First-principles data

According to HSE06, Zr on B's site in cubic BAs (space group F-43m) (remark: less sure for a partly filled d or f shell; this method missed its lab check) has a (+/0) level relative to the valence band maximum of 1.29 eV and a donor ionization energy (+/0) of 0.54 eV.
At the ωB97M-V/SMD//B3LYP-D4 level, the second transition state in the aqueous cleavage of the B-O bond of B(OH)2-OSi(OH)3 (a cluster model of borosilicate glass) by water (helped by ethylenediamine) (3 further explicit waters, etchant at 1 mol/L, associative path; at this point: 2 H transfers) shows a Wiberg bond order between the central B and the leaving O of 0.80, an IAO partial charge of the central B of 0.89 e and an IAO charge on the leaving O of -0.91 e.
At the r2SCAN with HSE06 band edges level, Nb on In's site in InAl7N8 (space group Cm) (an ordered alloy) (remark: a further charge may be stable) shows a highest stable charge q of 2 e and a lowest value of q among the stable charge states of 0.00 e.
At the r2SCAN+rVV10 level, polar orthorhombic (Pca21) Hf0.5Zr0.5O2 with Sm on 6.25% of the cation sites and compensating vacancies on 1.56% of the O sites (stress-free, one quasi-random Hf15Zr15Sm2O63 cell) (remark: not checked against measurements) shows a lattice parameter a of 5.273 Å, a b-axis lattice parameter of 5.060 Å and a unit-cell dimension along the c axis of 5.097 Å.
According to r2SCAN with semicore states, a Ga atom (bonded to 4 O at 1.82 to 1.89 Å) in InGaZnO4 quenched into the amorphous state at 270 K ps⁻¹ (defect-free, melt-quenched sample 2) (remark: such values missed their lab check; a learned potential made the glass) has a ⁷¹Ga quadrupole coupling C_Q (eQV_zz/h) of 16.3 MHz.
At the scalar-relativistic LDA level, an isolated neutral Tc–Pb atom pair (zero of energy at infinitely separated atoms, lowest electronic state obtained) (remark: not checked against measurements) shows an interaction energy at a separation of 0.9 Å of 460.0 eV and an interaction energy at a separation of 1 Å of 289.8 eV.
According to r2SCAN ΔSCF, substitutional Pb on the Zr site in m-ZrO2 (charge -2, atom: O with 2 Zr at 1.96 to 2.08 Å and 1 Pb at 2.29 Å, 2.3 Å from the defect) (remark: such values missed their lab check) has an O 1s BE shift referenced to the same crystallographic site in the pristine host of -0.82 eV, an O 1s BE shift referenced to the mean over O sites in the pristine host of -1.05 eV, an initial-state O 1s binding-energy shift with respect to the corresponding site in the pristine crystal of -0.70 eV and a screening contribution to the O 1s binding-energy shift with respect to the corresponding site in the pristine crystal of -0.12 eV.
At the r2SCAN level, an O atom (bonded to 1 In, 1 Ga and 1 Zn; 3.89 Å from the defect) at interstitial H (charge -1; as a hydroxyl; nearest metals Ga at 2.4 Å, Zn at 2.5 Å, Ga at 2.8 Å, Ga at 2.9 Å and In at 3.0 Å) in amorphous In-Ga-Zn oxide (In:Ga:Zn = 4:2:3) (remark: such values missed their lab check; a learned potential made the glass; it may ionize in a larger cell; metals trap two of the electrons, and in HSE06 such forms are almost never as stable as charge +1; includes a lasting rearrangement of the glass) shows a ¹⁷O NMR quadrupolar coupling parameter C_Q of 6.84 MHz and an electric field gradient asymmetry parameter of 0.30.